DFT results

According to HSE06//r2SCAN+rVV10, the removal of one surface atom as HfBr4(g) on initially bare monoclinic HfO2(-111), after adsorbing 10.7 HBr per nm² (1.31 nm² cell) (remark: not checked against measurements; a rebuilt layer, which a real surface needn't reach; an upper bound) has a removal energy at the easiest site found, with any ligands taken from the surface of 2.25 eV.
At the r2SCAN+rVV10 level, C2H4 adsorption on clean P4_2/mnm TiO2(110) (adsorbed without dissociation, 0.87/nm²) shows a deformation energy of the surface of 0.09 eV, an E(adsorbate in adsorbed geometry) − E(relaxed free adsorbate) of 0.01 eV, an interaction term of the adsorption energy, with adsorbate and surface in their deformed geometries of -0.72 eV, a non-local van der Waals contribution to the adsorption energy of -0.23 eV, a ΔE_ZPE on adsorption of 0.06 eV and a maximum harmonic frequency of the adsorbate of 3228 cm-1.
At the optB86b-vdW level, a 4-layer stack of H-MoTe2 in AbA BcB CaC AcA stacking (sites lettered from the bottom, anions in capitals) (remark: not checked against measurements; sensitive to the choice of valence shells) shows an interlayer binding energy per van der Waals gap of 25.31 meV Å⁻².
According to HSE06 + transition-state theory with a kT/h prefactor, a germanium dangling bond with three oxygen neighbors close to the interface of nitrided GeO2 with Ge(001) (5.1 Å into the amorphous GeO2 from interface 1, total charge 0, reaction: Ge• + HCl → Ge-Cl + H) (remark: one path at one site in one model; the released atom ends up bonded, not free; not checked against measurements) has a log10 kf (kf in s⁻¹, ZPE-corrected) at 125 °C of 3.4, a log10 kf (kf in s⁻¹, ZPE-corrected) at 400 °C of 7.5, a decadic logarithm of the ZPVE-corrected rate constant of the reverse reaction in s⁻¹ at 125 °C of -0.2 and a decadic logarithm of the ZPVE-corrected rate constant of the reverse reaction in s⁻¹ at 400 °C of 5.4.